rev-vdW-DF2 gives CH$_2$OH on Mo(110) at an initial Cp coverage of 2.3 nm⁻² (1.75 nm² cell) a nearest surface Mo distance from adsorbate C of 2.24 angstrom, a nearest surface Mo distance from adsorbate H of 2.15 angstrom, a nearest surface Mo distance from adsorbate O of 2.30 angstrom, a maximum C-H bond length within the adsorbate of 1.14 angstrom, a C–O bond length in the adsorbate of 1.50 angstrom and an O–H bond length in the adsorbate of 0.98 angstrom.